compound, space group, system, method, remark, result, lab value
Bi2GeTe4, R3m, -, evGW0, -, calculated electronic band gap 0.57 eV, Bi2GeTe4 (R-3m): band gap 0.23 eV
BiIn7Ga24O48, Cm, -, B3LYP, -, atomic volume 12.4 A^3/atom, -
Na3SmCl6, R3, -, r²SCAN+rVV10, -, bulk elastic modulus 25 GPa, -
Tm2Pd3In, P-3m1, -, r2SCAN meta-GGA, 4f moments left out, magnetic moment 0.00 μ_B/atom, -
Hf2Ni6Pt(26-1) surface, C2/m, spin-restricted, r2SCAN meta-GGA, -, vacuum work function 4.23 eV, -
BiSnTe3, P-31m, -, HSE06 hybrid DFT, -, calculated smallest direct gap 0.46 eV; calculated fundamental gap including spin–orbit effects 0.17 eV, -
Zr2Co2Zn, Immm, (013) surface, r2SCAN meta-GGA, -, vacuum work function 3.82 eV, -
Nb3GaC2, P63/mmc, -, r2SCAN meta-GGA, -, atomic volume 13.3 A^3/atom, -
Ag8Al7RhTe16, I-4, -, HSEsol, -, atomic volume 29.6 A^3/atom, -
Ba8La15ScO32(11-20) surface, R-3m, -, r2SCAN meta-GGA, -, E_surf 0.91 J m-2, -
Tm3Y2Pt4, P2_1/c, -, r2SCAN meta-GGA, -, bulk elastic modulus 102 GPa, -
Ge3TeSe2, P-3m1, neutral V_Te defect, r²SCAN+rVV10, -, vacancy-induced Δμ_tot 0.00 μ_B, -
Zr3Co2Ge3, Cmcm, -, r2SCAN meta-GGA, -, formation energy -0.70 eV per atom, -
Sn2OI2, C2/m, -, HSE06 hybrid DFT, -, calculated electronic band gap 2.07 eV, -
SrLaAl3O7, Cmm2, -, HSE06 hybrid DFT, -, calculated electronic band gap 6.12 eV, -
Cu10Hg3Zn2Sn5S20, C2, interstitial P, "the study of a defect (r²SCAN, against HSE06's band edges)", -, "energy of formation of the defect with the Fermi energy at the gap centre, in the growth limit that favours it 2.01 eV; ΔEf of the interstitial (EF at mid-gap, μ of the pure element) 1.89 eV", -